Calculated properties

DFT-HSE06 run on intermetallic La₃Rh₂In₃ [P31m, no. 157], neutral In antisite on the Rh site (In(Rh)), 24-site supercell finished: DOS within ~0.4 eV of E_F = 0.564 states/eV per atom
DFT-PBEsol run on Co4InAl3 [Pmmm] finished: DOS within ~0.4 eV of E_F = 0.591 states/eV per atom
DFT-HSE06 run on intermetallic CoNiCu₂ [P3m1, no. 156], Pd dopant on a Co site (Pd(Co)), Pd doping level: 25% finished: DOS within ~0.4 eV of E_F = 0.322 states/eV per atom, spin polarisation in the vicinity of the Fermi level = -20.53 %, net spin magnetisation per cell = 10.21 μB, largest local spin magnetic moment μ_spin = 2.268 μB
r²SCAN+rVV10 run on intermetallic MgCdPt₄Ga₂ [Cmmm, no. 65] finished: DOS within ~0.4 eV of E_F = 0.255 states/eV per atom
DFT-HSE06 run on niobium sulfide (Nb₅S₂) [I4/mmm, no. 139], (110) slab, 7.1 Å thick film finished: calculated energy gap = 0.0 eV
DFT-r2SCAN run on strontium plutonium oxide (SrPuO₄) [R3̄m, no. 166], N dopant on an O site (N(O)) (4-fold site), site fraction 1/16 (remark: doubtful: the cells may be in different spin or electronic states, so their differences needn't come from the stated change) finished: substitutional energy = 4.1 eV
DFT-HSE06 run on (100) intermetallic BaIrPtGa₂ surface [P4/nmm, no. 129], 10.9 Å thick film finished: calculated energy gap = 0.0 eV
rVV10 run on intermetallic La₂Ir₂Au [P2/m, no. 10] finished: calculated energy gap = 0.0 eV